Simulation summary

Formula	Functional	Remark	Result
monolayer ZrS3 on TaN(100)	r²SCAN+rVV10 with HSE06 band edges	the sheet didn't stay whole; this method failed a lab check: a barrier's change between two contacts, against spectra	n-type SBH 0.082 eV; p-type SBH 1.942 eV
tugarinovite-structured WO2(111) covered by W(110)	r²SCAN+rVV10	-	work of separation 2.68 J/m²; W_adh (upper limit 2 × metal surface energy) 2.68 J/m²; wetting angle 108 deg; equilibrium interfacial distance d0 1.58 Å
cubic PrMg(100)/cubic Nb3Au(100) interface	r²SCAN+rVV10	-	work of separation 2.71 J/m²; shortest interatomic distance across the interface 2.93 Å; ΔΦ (PrMg relative to Nb3Au) -1.96 eV
orthorhombic GeSe(100)/orthorhombic Cu2ZnSiS4(010) interface	r²SCAN+rVV10	-	work of separation 0.34 J/m²; shortest interatomic distance across the interface 2.44 Å; potential step due to the interface dipole -0.31 eV
monolayer GeSe supported on ZrN(100)	r²SCAN+rVV10	-	work of separation without relaxation 1.161 J/m²; monolayer–substrate separation 3.021 Å; contact work function 2.199 eV; vacuum level shift on adding the 2D layer 1.470 eV
IrSn on 6H-SiC(0001)	r2SCAN	-	interface energy E_int 1.25 J/m²
hexagonal Nb2AlC(0001)/rhombohedral BaTiO3(11-20) interface	r²SCAN+rVV10	this method failed a lab check: work of separation	work of separation 2.12 J/m²
cubic CuBr(110)/cubic AlP(110) interface	r²SCAN+rVV10	-	work of separation 1.27 J/m²; shortest interatomic distance across the interface 2.17 Å; interface dipole barrier -0.38 eV
PtAl2 on 4H-SiC(000-1)	r2SCAN	-	interface energy E_int 2.00 J/m²
tetragonal NbIr(101)/tetragonal Ca4Bi2O(001) interface	r²SCAN+rVV10	this method failed a lab check: work of separation	work of separation 1.93 J/m²
YGe on AlAs(110)	r²SCAN with HSE06 band edges	this method failed its lab check	n-type SBH 0.84 eV; p-type SBH 1.15 eV
cubic Co2FeAl(100)/cubic CaS(100) interface	r²SCAN+rVV10	-	shortest interatomic distance across the interface 2.49 Å; potential step due to the interface dipole 1.51 eV